When In4AsN2P (space group Cm) is calculated with N12, the mixing energy relative to In<sub>4</sub>N<sub>3</sub>P and In<sub>4</sub>As<sub>3</sub>P in the Cm structure is 90.42 meV atom⁻¹.
When In<sub>4</sub>As<sub>2</sub>NP (space group Cm) is calculated with DFT-HSE06, the mixing energy relative to In<sub>4</sub>N<sub>3</sub>P and In<sub>4</sub>As<sub>3</sub>P in the Cm structure is 98.03 meV atom⁻¹.